Computed values

(10-10) AlMgY surface (#194), 13.1 Å thick by DFT-PBEsol → electron work function 3.6 eV
(110) Al2Co3Nb surface (#123), 7.8 Å thick by DFT-r2SCAN → electron work function 4.6 eV
InBi (P-6m2), (11-20) surface, 15.4 Å film by DFT-r2SCAN → electron work function 3.8 eV
Ba2N (R-3m), (10-11) surface, 13.4 Å film by DFT (LDA) → electron work function 2.2 eV
(001) rock-salt GaP surface (#225), 10.2 Å thick by rSCAN → electron work function 4.9 eV [expt.: GaP (F-43m): work function = 4.7 eV]
LaYAgCu (F-43m), (110) surface, 7.6 Å film by MS-PBEl → electron work function 2.9 eV
VCr8 (I4/mmm), (100) surface, 4.2 Å film by r2SCAN+rVV10 (remark: doubtful: the cells may be in different spin or electronic states, so their differences needn't come from the stated change) → electron work function 3.8 eV
(001) C5Ta2Ti3 surface (#71), 7.7 Å thick by DFT-HSE06 → electron work function 3.7 eV